Calculated properties

r²SCAN predicts that the (10-11) surface of RuRh [P-3m1] (9.0 Å film) has a mean nearest-neighbour distance of 2.557 Å, a vertical distance between the film's topmost and bottommost nuclei of 8.613 Å and a smallest interatomic separation of 2.484 Å.

GGA-PBEsol gives a (111) film of Cu2P (about 12 Å thick, with Pd for the outermost Cu) a mean nearest-neighbour distance of 2.329 Å, a thickness d from the bottommost to the topmost atom of 10.81 Å and a first-neighbor distance from a substitutional site to the film's host atoms of 2.332 Å.

r²SCAN predicts that the (010) surface of Zr2ZnAl [Amm2] (10.1 Å film) has a mean nearest-neighbour distance of 2.680 Å, a vertical distance between the film's topmost and bottommost nuclei of 8.165 Å and a smallest interatomic separation of 2.531 Å.

r²SCAN gives the (11-20) surface of InAlNSb [P3m1] (7.8 Å film) a mean nearest-neighbour distance of 2.100 Å, a vertical distance between the film's topmost and bottommost nuclei of 7.381 Å and a smallest interatomic separation of 1.787 Å.